Calculated properties

Task: estimate the PBEsol result for a neutral Fe-on-Ni antisite (next to 8 Fe and 4 Ni) in Fe5Ni3 (Cmmm) (32-atom cell).
Answer: density of states within about 0.4 eV of the Fermi level 1.251 states/eV per atom, spin polarisation near the Fermi level -9.04 %, net spin moment of the cell 56.01 μB and largest spin moment on one atom 2.422 μB

Task: estimate the HSE06 result for MgCu2O4 (Imma).
Answer: density of states within about 0.4 eV of the Fermi level 0.078 states/eV per atom, spin polarisation near the Fermi level -2.78 % and largest spin moment on one atom 0.771 μB

Task: estimate the r²SCAN+rVV10 result for Rh substituting for Co in ScHfRuCo (No. 216) (site fraction 1/8) (remark: doubtful: the cells may be in different spin or electronic states, so their differences needn't come from the stated change).
Answer: density of states within about 0.4 eV of the Fermi level 0.356 states/eV per atom and net spin moment of the cell 3.073 μB

Q: What does r²SCAN-L give for Nb substituting for Hf (5-fold site) in Hf$_3$S$_4$Te$_2$ (No. 12) (site fraction 1/9)?
A: The density of states within about 0.4 eV of the Fermi level is 0.274 states/eV per atom.